Calculated properties

Calculations on substitutional rhodium on the silicon site in beta-Si3N4 with DD-RSH-CAM yield a distance from the Rh atom to its nearest neighbour, N (charge +1) of 1.79 Å, a displacement of the Rh atom from the lattice site (charge +1) of 0.21 Å, a distance from the Rh atom to its nearest neighbour, N (charge 0) of 1.84 Å, a displacement of the Rh atom from the lattice site (charge 0) of 0.30 Å, a distance from the Rh atom to its nearest neighbour, N (charge -1) of 1.91 Å and a displacement of the Rh atom from the lattice site (charge -1) of 0.24 Å. Calculations on Rh on B's site in h-BN [P63/mmc] with hybrid DFT (HSE06) yield a distance from the Rh atom to its nearest neighbour, N (charge +1) of 1.85 Å, a displacement of the Rh atom from the lattice site (charge +1) of 1.11 Å, a distance from the Rh atom to its nearest neighbour, N (charge 0) of 1.91 Å, a displacement of the Rh atom from the lattice site (charge 0) of 1.19 Å, a distance from the Rh atom to its nearest neighbour, N (charge -1) of 1.97 Å and a displacement of the Rh atom from the lattice site (charge -1) of 1.30 Å.